Computed values

gaseous NbCl4(NHtBu)⁻, doublet, anion of: (tert-butylamido)tetrachloroniobium by ωB97X-D3(BJ) -> shortest Nb-Cl distance (center to ligand) 2.356 Å, longest Nb-Cl distance (center to ligand) 2.439 Å, Nb-N distance 1.941 Å, smallest Cl-Nb-Cl angle 89 degrees, largest Cl-Nb-Cl angle 177 degrees, smallest Cl-Nb-N angle 85 degrees